crystal  space group  case  functional  plasma frequency of the Drude term [eV]
Sc4AlN3  P63/mmc  wavelength: 450, thickness: 10  r2SCAN, from the optical spectrum  3.70